Calculated properties

Task: estimate the HSE result for Mg4Pd3Cu (space group Cmmm, #65) (remark: doubtful: it includes the strain energy of another functional's geometry).
Answer: formation energy -0.67 eV/atom

Q: What does r²SCAN give for CsMnF6 (space group R-3m, #166)?
A: The formation energy is -2.51 eV/atom.

Q: What does BEEF-vdW give for CaRuCoO6 (space group P-31m, #162) (remark: doubtful: it includes the strain energy of another functional's geometry)?
A: The formation energy is -1.36 eV/atom.

Task: estimate the WC result for Ga2AlTe4 (space group Aem2) (remark: doubtful: it includes the strain energy of another functional's geometry).
Answer: formation energy -0.24 eV/atom